## intermetallic CaLaZn (I4mm)
MACE-MPA-0 (machine-learned potential) results
remark: without LO-TO splitting
highest zone-center phonon frequency: 143 cm⁻¹

## intermetallic MnCo₄Ga₃ (P4/mmm)
PET-OMat-S (machine-learned potential) results
remark: without LO-TO splitting
highest zone-center phonon frequency: 292 cm⁻¹

## Mg₅BeSSe₅ (R3)
PET-MAD-S 1.6 (machine-learned potential) results
remark: without LO-TO splitting
highest zone-center phonon frequency: 444 cm⁻¹

## Sc₂IrCrO₈ (scandium iridium chromium oxide) (Cmmm)
PET-OMat-S (machine-learned potential) results
remark: without LO-TO splitting
highest zone-center phonon frequency: 732 cm⁻¹

## ZrRuCoAl (F-43m)
MACE-MPA-0 (machine-learned potential) results
remark: without LO-TO splitting
highest zone-center phonon frequency: 296 cm⁻¹

## AgZrPO₅ (C2/c)
MACE-MPA-0 (machine-learned potential) results
remark: without LO-TO splitting
highest zone-center phonon frequency: 1007 cm⁻¹

## Li₄FeAs₂ (lithium iron arsenide) (Immm)
DFT-LDA results
remark: without LO-TO splitting
highest zone-center phonon frequency: 385 cm⁻¹

## HfZr2Li3 (I4/mmm)
PET-OMAD-S (machine-learned potential) results
remark: without LO-TO splitting
highest zone-center phonon frequency: 415 cm⁻¹

## intermetallic W₄Cr₃ReSn₄ (Amm2)
PET-OMat-S (machine-learned potential) results
remark: without LO-TO splitting
highest zone-center phonon frequency: 279 cm⁻¹

## intermetallic Pd₃Mg₇ (Im3̄m)
PET-OMat-S (machine-learned potential) results
remark: without LO-TO splitting
highest zone-center phonon frequency: 284 cm⁻¹

## Ti4InGaC2 (R-3m)
PET-MAD-S 1.6 (machine-learned potential) results
remark: without LO-TO splitting
highest zone-center phonon frequency: 624 cm⁻¹

## intermetallic Nb₈Fe (Fmmm)
MACE-MPA-0 (machine-learned potential) results
remark: without LO-TO splitting
highest zone-center phonon frequency: 207 cm⁻¹

## intermetallic Ni₃In₂ (P3̄m1)
GGA-PBEsol results
remark: without LO-TO splitting
highest zone-center phonon frequency: 237 cm⁻¹

## VNi₆Si (vanadium nickel silicide) (P4/mmm)
GGA-PBEsol results
remark: without LO-TO splitting
highest zone-center phonon frequency: 312 cm⁻¹

## intermetallic Ta₆W₅Al (Immm)
MACE-MPA-0 (machine-learned potential) results
remark: without LO-TO splitting
highest zone-center phonon frequency: 271 cm⁻¹

## Pt8Ni (I4/mmm)
PET-OMat-S (machine-learned potential) results
remark: without LO-TO splitting
highest zone-center phonon frequency: 173 cm⁻¹